[DFT (r2SCAN)] cadmium gallium sulfide (space group C2/m, No. 12): density = 3.95 g/cm³, cohesive energy = 3.38 eV/atom [expt.: CdGa2S4 (defect chalcopyrite, I-4): density 4.03 g/cm³]
[DFT (r2SCAN)] AuCu3-type UGe3: density = 9.98 g/cm³, energy above competing phases = -16 meV/atom, cohesive energy = 4.59 eV/atom, states at Fermi level = 0.76 per eV per atom [expt.: density 10.245 g/cm³ (Cu3Au type, X-ray)]
[DFT (r2SCAN)] LiSr2Fe2N3 (space group C2/c, No. 15): density = 4.56 g/cm³, energy above competing phases = -63 meV/atom, cohesive energy = 4.31 eV/atom
[DFT (r2SCAN)] B2 HfCo: density = 12.45 g/cm³, energy above competing phases = -176 meV/atom, cohesive energy = 5.99 eV/atom, states at Fermi level = 0.38 per eV per atom